Simulation summary

At the rev-vdW-DF2 level, the band of the Si-H stretch of SiH bonded to Ge and two Si (one mode per cell) at the reacting site after the step GeH4(g) → GeH3* + H* (at two bonded surface atoms (bare Ge and bare Ge)) on H/Si(110) (H-capped everywhere but the reacting site) (1.3 nm² supercell) (remark: the product may have lower forms) shows a harmonic vibrational frequency of 2072 cm-1. According to PBEsol, neodymium-doped ZrO2 in the polar Pca2_1 phase, Nd on 6.25% of cation sites with compensating V_O on 1.56% of O sites ((111) film, -2% biaxial strain, Zr30Nd2O63 SQS cell, single domain, axis 1 = long axis, axis 3 ∥ P (fluorite reference)) (remark: not checked against measurements) has an elastic constant C11 of 369 GPa, an elastic constant C22 of 375 GPa, an elastic constant C33 of 371 GPa, an elastic constant C23 of 135 GPa, an elastic constant C13 of 133 GPa and an elastic constant C12 of 162 GPa.